Crystal	Space group	Case	Method	Remark	Result
monoclinic HfO2	No. 14	Ba-W pair (BaHf–WHf), spin-1 center in the -2 charge state, symmetry close to C1	hybrid DFT (HSE06)	-	net spin on all the Ba atoms 0.00 electrons; net spin on all the Hf atoms 0.08 electrons; net spin on all the O atoms 0.45 electrons; net spin on all the W atoms 1.47 electrons
Bi_1 on Rh(111)	-	-	transition-state theory on PBEsol	the same calculation in r2SCAN+rVV10 missed its lab check on barriers	rate per path of hopping in the easiest direction (25 °C) 2e+09 s⁻¹; rate per path of hopping in the easiest direction (100 °C) 7.3e+09 s⁻¹; rate per path of hopping in the easiest direction (250 °C) 3.2e+10 s⁻¹
amorphous indium gallium zinc oxide with an atomic ratio of In:Ga:Zn = 2:1:3	-	O atom (bonded to 2 Ga and 1 Zn at 1.84 to 1.97 Å), defect-free quenched configuration #5	HSE06 on r2SCAN geometries	such values missed their lab check; a learned potential made the glass	quadrupole coupling C_Q of ¹⁷O 3.25 MHz
hexagonal La2O3	No. 164	interstitial Pd diffusion, path: the lowest for long-range travel within one plane, charge 0	DFT (r2SCAN)	a rival form or path lies close; not checked against measurements	migration barrier at a hydrostatic volume change of -1.5% 0.074 eV; migration barrier at a hydrostatic volume change of +1.5% 0.168 eV; migration barrier at -2% biaxial strain in the (001) plane 0.080 eV; migration barrier at +2% biaxial strain in the (001) plane 0.158 eV; migration barrier at +1% strain under uniaxial stress along [100] in the most favourable orientation 0.153 eV
reaction Mo(cyclo[CCHCHCHCHCH])* → Mo* + cyclo[CCHCHCHCHCH]* on Mo/Si-terminated tetragonal MoSi2(110)	-	-	rev-vdW-DF2	DFT didn't follow the whole path	Mo-C distance in the transition state (breaking bond) 3.11 Å; magnitude of the transition state's imaginary frequency (rigid slab) 45 cm-1; net Bader charge on the adsorbate in the transition state -1.50 e; zero-point correction to the forward barrier -0.10 eV
fluorinated α-Al2O3(0001), with 15.3 bridging F per nm², then modified (O replaced by 2 F: 0.7 per nm²)	-	recoil ejection of AlF from the surface, outward momentum normal to the surface imparted to the entire AlF moiety, attached via 3 Al–F bonds with its Al lying 1.63 Å beneath the topmost atom, 1.37 nm² simulation cell, 0 K	DFT (r2SCAN)	-	mean length of its Al-F bonds to the surface (before the kick) 1.71 Å; Al-F bond length within the group (before the kick) 1.63 Å; total Bader charge of the group (before the kick) 1.70 e; Bader charge of the kicked Al (before the kick) 2.53 e; mean Bader charge of the F bonded to it (before the kick) -0.86 e
splitting of chemisorbed CH3CH(CH3)CH3 into adsorbed CH3CH(CH2)CH3 and a hydrogen adatom on Al-terminated Ni2Al3(10-11)	-	-	rev-vdW-DF2	-	C-H distance in the transition state (breaking bond) 1.53 Å; magnitude of the transition state's imaginary frequency (rigid slab) 1307 cm-1; net Bader charge on the adsorbate in the transition state -0.77 e; zero-point correction to the forward barrier -0.18 eV
adsorbate-free wurtzite-structure ZnO(10-10)	-	ordered monolayer of the carboxylic acid C11H5F17O2 (R-COOH → RCOO* + H*, R = 1H,1H,2H,2H-perfluorodecyl, H* on a surface anion), molecular coverage 2.98 nm⁻², 1 per periodic cell	r2SCAN+rVV10 on rev-vdW-DF2 geometries	not checked against measurements	reaction energy per molecule (from the uncoated surface and the gas, negative if favourable) -3.39 eV
monoclinic ZrO2	P21/c	Be on Zr's site, charge -1, spin 1/2, about C1 symmetry, nucleus: Be with 3 O at 1.53 to 1.57 Å and 1 Zr at 2.61 Å, part of the defect, 3.27 Å from the atom with the most spin	hybrid DFT (HSE06)	this charge is never the stable one	principal ⁹Be hyperfine value (smallest in size) 0.34 MHz; principal ⁹Be hyperfine value (middle in size) 0.39 MHz; principal ⁹Be hyperfine value (largest in size) -0.39 MHz
otherwise clean AlAs(110)	-	reaction C2H5* + H* → C2H6(g) (recombinative desorption) at two top atoms that face each other across a trough (Al-C2H5 and As-H), 1.36 nm² cell	rev-vdW-DF2//r2SCAN+rVV10	not checked against measurements	reaction energy (to the separated products) -0.46 eV; reaction energy (to the adsorbed products, before desorption) -0.69 eV; desorption energy of the gaseous product 0.23 eV
Q³ α-cristobalite SiO2(101) surface (4.9 SiOH nm⁻²)	-	band of the Si-O stretch of O bonded to Hf and Si (one mode per cell) at the reacting site before the step O-Hf(C5H5)(NMe2)(OH)* + H2O → O-Hf(C5H5)(OH)2* + HNMe2 (earlier: HfCp(NMe2)3 binds at O-H and loses NMe2 as HNMe2, then H2O replaces the grafted group's NMe2 with OH, releasing HNMe2), A_cell = 1.6 nm²	DFT-PBEsol	not checked against measurements	infrared intensity (per cell, field normal to the surface) 270 km/mol
a free-standing (010) film of 6 cation layers cut from polar orthorhombic (Pca21) ZrO2	-	polar axis c, 2×1 cell, bare, doped with 1 Ge for Zr per 54 Å² cell, dopants in the second cation layer	one-shot HSE06 on r2SCAN+rVV10 orbitals and geometries	not checked against measurements; the k-mesh can miss a band edge	ionisation energy (face near the dopants) 8.49 eV; ionisation energy (far face) 8.77 eV; electron affinity (face near the dopants) 3.38 eV; electron affinity (far face) 3.66 eV; computed band gap (counting any surface states) 5.11 eV
2H-AlN	-	Sc-vacancy pair (ScAl–VAl), total magnetization (μB): 2 for q = +1, 3 for q = 0, metastable minimum for q = 0	HISS	the spin is unsure; may be a broken-symmetry spin state; the pair isn't bound at some charges	mass-weighted displacement ΔQ between the charge states (+1/0) 1.60 amu^½ Å; largest displacement of an atom between the charge states (+1/0) 0.17 Å
H-passivated Ge(100)-2×1 surface made up of H–Ge–Ge–H dimers	-	band of the antisymmetric deformation of CH3 bonded to C (2 modes per cell) at the reacting site after the step Ge-H* + Hf(NEtMe)4 → Ge-NEtMe* + HfH(NEtMe)3, A_cell = 1.3 nm²	DFT-PBEsol	not checked against measurements; the product may have lower forms	infrared intensity (per cell, field normal to the surface) 4.4 km/mol
diamond cubic Si	-	S-S pair (SSi–SSi), charge +1, spin 1/2, about D3d symmetry, nucleus: S with 3 Si at 2.29 to 2.30 Å, part of the defect, 2.29 Å from the atom with the most spin, mean of 2 alike	r2SCAN on HSE06 geometries	probably depends on the cell's size; sensitive to the k-mesh; the isotropic part lacks core polarization	isotropic ³³S hyperfine coupling a 102 MHz; axial ³³S hyperfine coupling b (A∥ = a + 2b) 1.06 MHz
oxygen interstitial (O_i) in the vicinity of the SiO2–4H-SiC(11-20) interface	-	0.8 Å from interface 1 in a-SiO2, bonded to 2 Si for q = 0 and to 2 Si for q = -2	HISS	one site in one model; includes a wider rearrangement of the stack; the defect moves or rebonds away from this site; not converged with the cell's size; its depth differs with its charge; the same calculation in HSE06 missed its lab check	transition level above valence band of 4H-SiC (0/-2) 2.60 eV